Calculated properties

[r²SCAN+D4] SrMg2TeO6 (space group #148), at 10 GPa: static permittivity = 10.4
[DFT (r2SCAN)] Zr2Ta5NbO12 (space group P1): static permittivity = 13.5
[DFT (r2SCAN)] Pb2ZrTiO6 (space group Pm): static permittivity = 40.6; vs expt.: PbZr0.5Ti0.5O3 (alloy): static permittivity 1800
[DFT-PBEsol] magnesium scandium tin oxide MgSc2SnO6 (space group #146): static permittivity = 15.0
[DFT-PBEsol] Sr2CN2BrI (space group #8): static permittivity = 7.9
[DFT (r2SCAN)] cesium hafnium bromide Cs2HfBr6 (space group #166): static permittivity = 6.4
[DFT (r2SCAN)] BaCuSi2P3 (space group P21/m): static permittivity = 15.4
[DFT-PBEsol] K3Sc3TeSe5 (space group Cm): static permittivity = 15.6
[DFT (r2SCAN)] CsGaSe2 (space group C2/c), at 1 GPa: static permittivity = 7.5
[DFT-PBEsol] gold gallium selenide AuGaSe2 (space group #5): static permittivity = 13.6
[DFT (r2SCAN)] HfZr2SiO8 (space group #111), at the lattice parameters of HfZr2TiO8: static permittivity = 20.9
[DFT-PBEsol] K3F2Br (space group #71), +1.5% axial strain in the [100] direction: static permittivity = 6.0
[DFT-PBEsol] rubidium zinc arsenide Rb4ZnAs2 (space group #166) (remark: doubtful): static permittivity = 8.6
[DFT-PBEsol] sodium lithium platinum oxide Na2Li2PtO4 (space group #12): static permittivity = 8.1
[r²SCAN+D4] RbSbO2 (space group #15): static permittivity = 9.2
[DFT-PBEsol] cesium rubidium sulfide CsRb3S2 (space group #115): static permittivity = 6.6
[DFT (r2SCAN)] lithium lead tin chloride Li2PbSnCl6 (space group #146): static permittivity = 17.0
[DFT (r2SCAN)] magnesium zinc fluoride MgZn2F6 (space group #162), at 4 GPa: static permittivity = 6.6
[DFT-PBEsol] cadmium aluminum oxide CdAl2O4 (space group #62): static permittivity = 13.7
[DFT (r2SCAN)] ferroelectric LiTaO3 (space group R3c), +1.6% biaxial strain in the (10-10) plane, other dimensions held: static permittivity = 38.4; vs expt.: unstrained LiTaO3 (R3c): static permittivity 41
[DFT (r2SCAN)] lead titanium fluoride PbTiF6 (space group #225) (remark: doubtful: two programs disagree under PBEsol): static permittivity = 12.3
[DFT (r2SCAN)] cesium yttrium bismuth hydride CsYBiH (space group #156): static permittivity = 8.8
[DFT-PBEsol] Ge3CO8 (space group #5): static permittivity = 5.6
[DFT-PBEsol] aluminum scandium gallium nitride AlSc2Ga2N5 (space group #166): static permittivity = 47.3
[r²SCAN+D3(BJ)-ATM] strontium zirconium titanium oxide Sr2ZrTiO6 (space group #6): static permittivity = 8.9
[N12] KZn2BO3Cl2 (space group R32): static permittivity = 5.3
[r²SCAN+D3(BJ)] Ca3PBr3 (space group Pm-3m): static permittivity = 9.9
[DFT (r2SCAN)] Rb2PdS2 (space group Immm), +0.5% uniaxial strain along [100]: static permittivity = 8.5
[r²SCAN+D3(BJ)-ATM] calcium tantalum oxide Ca3Ta2O8 (space group #12): static permittivity = 16.0
[DFT (r2SCAN)] LiHTe (space group #40): static permittivity = 5.4
[DFT-PBEsol] MgZn4SeTe4 (space group #160) (remark: doubtful): static permittivity = 10.9
[DFT-PBEsol] 3R-CuGaO2, at 7.5 GPa: static permittivity = 10.3